K4MgPu3O12 (#229) by r2SCAN+U → shortest Pu–O distance 1.96 angstrom, shortest Mg–O distance 2.24 angstrom, shortest K–O distance 2.96 angstrom
La2Zn4In3Ga (#115) by DFT (r2SCAN) → average volume per atom 22.1 Å³ per atom
LaPt3Al5 (#62) by DFT (r2SCAN) → PDOS(E_F) of lanthanum 5d orbitals per eV per atom of La 0.61, PDOS(E_F) of lanthanum 4f orbitals per eV per atom of La 0.097, PDOS(E_F) of platinum 5d orbitals per eV per atom of Pt 0.16, PDOS(E_F) of aluminum 3p orbitals per eV per atom of Al 0.30
NiAuSn6 (#148) by DFT (r2SCAN) → PDOS(E_F) of nickel 3d orbitals per eV per atom of Ni 0.33, PDOS(E_F) of gold 5d orbitals per eV per atom of Au 0.067, PDOS(E_F) of tin 5s orbitals per eV per atom of Sn 0.069, PDOS(E_F) of tin 5p orbitals per eV per atom of Sn 0.40
MgPdSn (#62) by DFT (r2SCAN) → unscreened intraband plasma energy 4.86 eV, smallest eigenvalue of the unscreened plasma frequency tensor 3.94 eV, energy of the lowest plasmon mode 13.27 eV, −ε′/ε″ (633 nm) 0.71, solar absorptance of an opaque sample 35 %, light transmittance τ_v of a 10 nm layer 35 %
MgZn2O3 (#44) by DFT (r2SCAN) → number of 3d electrons per zinc atom in filled states 9.9, barycentre of the filled part of the Zn 3d band referenced to the valence band edge E_v -4.37 eV, number of 2p electrons per oxygen atom in filled states 5.4, barycentre of the filled part of the O 2p band referenced to the valence band edge E_v -2.56 eV
Tl3Sc3PaS8 (R-3m) by r2SCAN+rVV10 → shortest Sc–S distance 2.60 angstrom, shortest Pa–S distance 2.71 angstrom, shortest Tl–S distance 3.20 angstrom
Ba2YScTe5 (#36) by hybrid DFT (HSE06) → calculated electronic band gap 1.57 eV
Cr5MnRh6 (#65) by DFT (r2SCAN) → shortest Cr–Rh distance 2.65 angstrom, shortest Mn–Rh distance 2.66 angstrom
Cs2WBr2Cl4 (I4/mmm) by r2SCAN+U+rVV10 → VB1–VB2 splitting in the spin channel of the VBM 0.00 eV
NbRh5Ga4 (P4/mmm) by DFT (r2SCAN) → ⟨V_Bader⟩(Nb) 14.0 Å3, ⟨V_Bader⟩(Rh) 16.5 Å3, ⟨V_Bader⟩(Ga) 10.7 Å3
CsTl2Cu2F7 (#71) by DFT (r2SCAN) → a-axis electron effective mass 5.9 m0, electron mass parallel to the b-axis 8.2 m0, electron effective mass along [001] 12 m0
La2Zn2Ge (#12) by DFT (r2SCAN) → number of 4s electrons per germanium atom in filled states 1.5, mean energy of the filled germanium 4s states measured from the Fermi level -8.46 eV, number of 4p electrons per germanium atom in filled states 3.5, mean energy of the filled germanium 4p states measured from the Fermi level -2.21 eV
SrAu2In5 (#71) by DFT (r2SCAN) → number of 5d electrons per gold atom in filled states 9.6, mean energy of the filled gold 5d states measured from the Fermi level -5.24 eV, number of 5s electrons per indium atom in filled states 1.2, mean energy of the filled indium 5s states measured from the Fermi level -5.64 eV, number of 5p electrons per indium atom in filled states 2.2, mean energy of the filled indium 5p states measured from the Fermi level -3.55 eV
LaNb6Sn6 (#71) by DFT (r2SCAN) → absorption cross section per unit volume of a small sphere in water from 400 to 700 nm 13 μm²/μm³, absorption cross section per unit volume of a small sphere in water from 700 to 1350 nm 4.8 μm²/μm³
Ca2BiSb (#160) by hybrid DFT (HSE06) → calculated electronic band gap 0.00 eV